{"formula": "scheelite-type BaWO4", "sg": "I41/a", "case": "Lu substituting for Ba, 1 in 4", "xc": "HSE06", "remark": "doubtful", "net spin moment of the cell [μB]": 1}